Calculated properties

At the r2SCAN meta-GGA level, SnNb2O6 (space group R3) (remark: without LO-TO splitting) shows a top optical phonon of 937 cm⁻¹.

According to r²SCAN+rVV10, rhombohedral Rb3Au3Sb2 (space group R-3m, rhombohedral) (remark: without LO-TO splitting) has a top optical phonon of 189 cm⁻¹.